Computed values

| crystal | symmetry | case | functional | remark | result |
|---|---|---|---|---|---|
| Ti3Pd5 | P4/mmm | -0.8% biaxial strain in the (110) plane | HSE12s | - | theoretical energy gap 0.00 eV |
| TaMoSi2As2 | P4mm | - | DFT-PBEsol | without LO-TO splitting | ω_max(Γ) 437 1/cm |